| crystal | case | theory | remark | energy change on adsorption of the intact molecule (negative if bound) [eV] |
|---|---|---|---|---|
| amorphous SiO2 with 4.1 OH per nm² | GeCl4 adsorbed, 1.45 nm² cell | r2SCAN+rVV10 | not checked against measurements; one patch of a glass that a learned potential made; the reference surface relaxed to a lower form; the slab has a lower form | -0.61 |
| bare W(110) surface | Mo(CO)6 adsorbed on a full inhibitor layer of thiophene (bound by thiophene → C4H4S*; 2.7 per nm²), simulation cell cross-section 1.48 nm² | r2SCAN+rVV10 | not checked against measurements | -0.61 |
| bare Mo(110) surface | MoO2Cl2 adsorbed on a full inhibitor layer of hexamethyldisilazane (bound by SiMe3(NHSiMe3) → SiC3H10N* + SiC3H9*; 1.3 per nm²), simulation cell cross-section 1.54 nm² | optB88-vdW//r2SCAN+rVV10 | not checked against measurements; the adsorbed precursor is ionized, so this holds only at about one per cell | -0.67 |
| bare Ru(0001) surface | bis(ethylcyclopentadienyl)ruthenium adsorbed on a full inhibitor layer of 3-hexyne (bound by hexyne → C6H9* + ½ H2; 3.2 per nm²), less one molecule per cell,, simulation cell cross-section 1.57 nm² | r2SCAN+rVV10 | not checked against measurements | -0.76 |
| amorphous Si3N4 with 4.3×10¹⁴ cm⁻² NH2 and 4.3×10¹⁴ cm⁻² NH | MoCl5 adsorbed on a full inhibitor layer of methanesulfonic acid (bound by MeSO3H + NH2* → CH3SO3* + NH3; 3.4 per nm²), simulation cell cross-section 1.16 nm² | HSE06-D3(BJ)//r2SCAN+rVV10 | not checked against measurements; one patch of a glass that a learned potential made; the slab has a lower form | -0.89 |
| a-HfO2 with an OH site density of 6.7 sites/nm² | tetrakis(ethylmethylamido)hafnium adsorbed on a full inhibitor layer of (dimethylamino)trimethylsilane (bound by SiMe3(NMe2) + H* → SiC3H9* + C2H7N; 2.5 per nm²), simulation cell cross-section 1.19 nm² | rev-vdW-DF2//r2SCAN+rVV10 | not checked against measurements; one patch of a glass that a learned potential made | -0.81 |